{"formula": "Zn3Ir2RhY3", "sg": "P-62m", "case": "193Ir Mössbauer spectrum", "xc": "r2SCAN", "isomeric shift of iridium referred to Ir metal [mm/s]": 2.10}
{"formula": "Ag5NaBr8", "sg": "I-4", "xc": "r2SCAN+rVV10", "formation energy [eV atom⁻¹]": -0.6}
{"formula": "FeNaPO4", "sg": "Pnma", "xc": "r2SCAN+U", "density-of-states mass of conduction electrons [mₑ]": 9.5, "NC (300 K) [per cm³]": 7.3e+20, "spacing of the two lowest conduction bands in the spin channel of the CBM [eV]": 0.13, "effective mass of a hole (m*h) [mₑ]": 29, "valence band DOS mass [mₑ]": 23, "NV (300 K) [per cm³]": 2.8e+21}
{"formula": "CsKMoO4", "sg": "P21/m", "xc": "r2SCAN shifted to the HSE06 gap", "nb(589 nm)": 1.70, "refractive index (589 nm, 6° from c)": 1.72, "refractive index nearly perpendicular to (100) at a wavelength of 589 nm": 1.73}